First-principles data

compound & symmetry & case & method & result \\
\hline
YScPd(100) slab & Pnma & Y-terminated, with Sc beneath & r2SCAN & surface relaxation Δz of the outer Y atoms (relative to the slab center, outward positive) -0.23 angstrom \\
MnSe2O5 & C2/c & (11-1) surface, ending in O over Se & r2SCAN+U & surface relaxation Δz of the outer O atoms (relative to the slab center, outward positive) -0.10 angstrom \\
Ba$_4$Bi$_3$O$_{10}$(001) slab & I4/mmm & O-terminated, with Ba beneath & r2SCAN & surface relaxation Δz of the outer O atoms (relative to the slab center, outward positive) -0.04 angstrom \\
NbPdSi(001) slab & Pnma & Nb-terminated, with Si beneath & r2SCAN & surface relaxation Δz of the outer Nb atoms (relative to the slab center, outward positive) -0.19 angstrom \\